{"formula": "CaPb2Se3", "sg": "I4/mmm, tetragonal", "xc": "DFT-LDA", "theoretical Eg [eV]": 0.91}
{"formula": "Ba4BiI5", "sg": "Immm, orthorhombic", "xc": "r2SCAN meta-GGA", "electron effective mass m* [mₑ]": 0.44}
{"formula": "thortveitite-type O7Sc2Si2", "case": "under 3 GPa pressure", "xc": "vdW-DF-cx", "mh* (harmonic average over directions) [mₑ]": 2.829}
{"formula": "Ba2Ni3Sb2O2", "sg": "I4/mmm", "xc": "PBEsol+SOC", "theoretical Eg [eV]": 0.00}